crystal	symmetry	system	theory	result
Ni$_{3}$Ru$_{4}$	#12	-	DFT (PBEsol)	volume 12.1 Å³/atom
WTa$_{2}$O$_{6}$ (001) surface	#136	film 4.2 angstroms in thickness	DFT (PBEsol)	surface energy 2.00 J/m2